DFT results

Crystal; Symmetry; Theory; Remark; Energy relative to the composition-weighted average of NiNb2S4Se2 and NiNb2S4Te2 in their C2/m forms [meV atom⁻¹]
NiNb2S4TeSe; P-1; rMS-RPBEl; doubtful: it includes the strain energy of another functional's geometry; -2.107